Calculated properties

formula	space group	case	method	result
MoV$_{2}$TiO$_{10}$	P2$_{1}$, no. 4	element: Li	r2SCAN+U	mean binding energy of lithium atoms in the host's interstices 3.03 eV; average Li intercalation voltage 3.03 V; ΔV/V$_{0}$ on Li insertion -3.2 %; inserted Li per f.u. 1; decomposition energy after filling with lithium (negative if stable) 35 meV per atom
TiNi$_{2}$Si$_{2}$O$_{8}$	Pc, no. 7	element: Li	r2SCAN+U	mean binding energy of lithium atoms in the host's interstices 2.72 eV; average Li intercalation voltage 2.72 V; ΔV/V$_{0}$ on Li insertion 2.3 %; decomposition energy after filling with lithium (negative if stable) 47 meV per atom
hafnium pyrovanadate	Pa$\bar{3}$, no. 205	element: Li	r2SCAN+U	mean binding energy of lithium atoms in the host's interstices 1.86 eV; average Li intercalation voltage 1.86 V; ΔV/V$_{0}$ on Li insertion 0.3 %; inserted Li per f.u. 0.25; decomposition energy after filling with lithium (negative if stable) 33 meV per atom